hafnium chromium phosphide (HfCr<sub>6</sub>P<sub>4</sub>) (space group P-6m2)
functional: r2SCAN meta-GGA
formation energy per atom: -0.4 eV atom⁻¹

cobalt lithium zinc germanide (Co<sub>8</sub>Li<sub>3</sub>ZnGe<sub>4</sub>) (space group I4/mmm)
functional: MACE-MPA-0 (machine-learned potential)
formation energy per atom: -0.1 eV atom⁻¹

tantalum boride (Ta<sub>3</sub>B<sub>4</sub>) (space group Immm)
functional: MS-PBEl
formation energy per atom: -0.7 eV atom⁻¹

Ga<sub>4</sub>Ni<sub>3</sub>CoIr<sub>4</sub>Fe<sub>2</sub>Hf<sub>2</sub> (space group Fmm2)
functional: PET-OMat-S (machine-learned potential)
formation energy per atom: -0.5 eV atom⁻¹

intermetallic Ta<sub>15</sub>Co (space group Cmmm)
functional: SevenNet-0 (machine-learned potential)
formation energy per atom: 0.0 eV atom⁻¹

indium tin selenide (In<sub>4</sub>SnSe<sub>8</sub>) (space group R3m)
functional: DFT-LDA
remark: doubtful: it includes the strain energy of another functional's geometry
formation energy per atom: -0.5 eV atom⁻¹

wurtz-stannite GaCd<sub>2</sub>AgS<sub>4</sub>
functional: PET-MAD-S 1.6 (machine-learned potential)
formation energy per atom: -0.7 eV atom⁻¹

Mo3Ru4Co (space group Cmm2)
functional: MACE-MPA-0 (machine-learned potential)
formation energy per atom: 0.1 eV atom⁻¹

nickel oxide (NiO<sub>2</sub>) (space group I4<sub>1</sub>/amd)
functional: DFT-LDA
formation energy per atom: -0.8 eV atom⁻¹

AuTePSe (space group R3m)
functional: DFT (PBEsol)
formation energy per atom: 0.2 eV atom⁻¹

Fe6GaIn (space group P4/mmm)
functional: LAK
remark: doubtful: it includes the strain energy of another functional's geometry
formation energy per atom: 0.1 eV atom⁻¹

Ti2Co3Al (space group Cmmm)
functional: SOGGA
remark: doubtful: it includes the strain energy of another functional's geometry
formation energy per atom: -0.5 eV atom⁻¹